First-principles data

[HSE06] baddeleyite-type hafnia, Ta substitutional on Hf neighboring a Sn substitutional on Hf (TaHf–SnHf), most stable geometry for each charge state (remark: its two charges lie on unlike sites or axes; not checked against measurements): transition level above valence band (+1/-1) = 4.29 eV, pressure coefficient of the transition level's height above the valence band (+1/-1) = 42 meV/GPa, pressure coefficient of the transition level's depth below the conduction band (+1/-1) = -41 meV/GPa
[HSE06] diamond cubic silicon, C substitutional neighboring a Bi substitutional (CSi–BiSi), most stable geometry for each charge state: transition level above valence band (0/-1) = 1.00 eV, pressure coefficient of the transition level's height above the valence band (0/-1) = -1 meV/GPa, pressure coefficient of the transition level's depth below the conduction band (0/-1) = -16 meV/GPa
[DD-r²SCAN] 4H-SiC [P63mc], interstitial C next to interstitial O, net spin 0 μB at charge +2 and 1 μB at charge +1: transition level above valence band (+2/+1) = 1.21 eV, transition level below conduction band (+2/+1) = 2.29 eV